At the r²SCAN+rVV10 with HSE06 band edges level, Ni_Li in LiInSe2 (Pna21) (under the most favorable growth conditions for the defect) (remark: further charges may be stable) shows a defect formation energy E^f for a mid-gap Fermi level of 0.51 eV.
At the r²SCAN+rVV10 with HSE06 band edges level, O_As in CdInAsS (R3m) (under the most favorable growth conditions for the defect) shows a defect formation energy E^f for a mid-gap Fermi level of 1.14 eV.